Mg1 O1 (Fm-3m), Mg-site vacancy, q = +1, S = 3/2, approximately C_2v symmetry | r²SCAN on HSE06 geometries (remark: HSE06, which gave the structure, may spread the hole too far) | spin population summed over all Mg atoms -0.07 electrons | spin population summed over all O atoms 3.07 electrons